rev-vdW-DF2 gives an ordered monolayer of the thiol C8H18S (R-SH → RS* + ½ H2, R = octyl) on adsorbate-free Mo(110) surface (4.77 molecules per nm², 1 per cell) (remark: this kind of calculation missed its lab check) a monolayer thickness (from the uncoated surface's top atom to the molecules', not counting H) of 10.6 Å.
rev-vdW-DF2 gives an ordered monolayer of the thiol C6H5F9S (R-SH → RS* + H*, R = 1H,1H,2H,2H-perfluorohexyl, H* on a surface anion) on pristine α-Al2O3(0001) (2.56 molecules per nm², 1 per cell) (remark: this kind of calculation missed its lab check) a monolayer thickness (from the uncoated surface's top atom to the molecules', not counting H) of 7.2 Å.
rev-vdW-DF2 gives an ordered monolayer of the amine C8H19N (R-NH2 → RNH2*, R = octyl) on unfunctionalized TiN(100) (3.74 molecules per nm², 1 per cell) (remark: this kind of calculation missed its lab check) a monolayer thickness (from the uncoated surface's top atom to the molecules', not counting H) of 8.2 Å.
rev-vdW-DF2 gives an ordered monolayer of the thiol C18H38S (R-SH → RS* + H*, R = octadecyl, H* on a surface anion) on bare rutile TiO2(110) (2.61 molecules per nm², 1 per cell) (remark: this kind of calculation missed its lab check; sensitive to the slab's thickness) a monolayer thickness (from the uncoated surface's top atom to the molecules', not counting H) of 11.4 Å.
rev-vdW-DF2 gives an ordered monolayer of the thiol C12H10S (R-SH → RS* + ½ H2, R = biphenyl-4-yl) on adsorbate-free W(110) surface (4.04 molecules per nm², 2 per cell) (remark: this kind of calculation missed its lab check) a monolayer thickness (from the uncoated surface's top atom to the molecules', not counting H) of 9.4 Å.
rev-vdW-DF2 predicts that an ordered monolayer of the sulfonic acid C4H10O3S (R-SO3H → RSO3* + ½ H2, R = butyl) on adsorbate-free Cu(111) surface (4.55 molecules per nm², 1 per cell) (remark: this kind of calculation missed its lab check) has a monolayer thickness (from the uncoated surface's top atom to the molecules', not counting H) of 7.2 Å.
rev-vdW-DF2 predicts that an ordered monolayer of the alcohol C18H38O (R-OH → RO* + H*, R = octadecyl, H* on a surface anion) on bare monoclinic HfO2(001) (3.79 molecules per nm², 1 per cell) (remark: this kind of calculation missed its lab check) has a monolayer thickness (from the uncoated surface's top atom to the molecules', not counting H) of 16.0 Å.
rev-vdW-DF2 predicts that an ordered monolayer of the silanetriol C4H12O3Si (O-H* + R-Si(OH)3 → O-Si(OH)2R* + H2O, R = butyl) on α-cristobalite SiO2(101) (4.9 single silanols/nm²) (2.45 molecules per nm², 1 per cell) (remark: this kind of calculation missed its lab check; the silanes aren't cross-linked) has a monolayer thickness (from the uncoated surface's top atom to the molecules', not counting H) of 3.7 Å.